Simulation summary

Within DFT-LDA, the (110) surface of B11 ZrAg in P4/nmm (4.9 Å film) is found to have a work function Φ of 4.35 eV.
YTiGe(100) in P4/nmm, no. 129 (10.0 Å film) was studied in revPBE, where its work function Φ equals 2.87 eV.
Within rev-vdW-DF2, an isolated sheet of CoI₂ in P3̄m1, no. 164 (4 layers) is found to have a work function Φ of 4.80 eV.
CoIr₂(001) in C2/c, no. 15 (4.3 Å film) was studied in DFT (PBEsol), where its work function Φ equals 5.41 eV.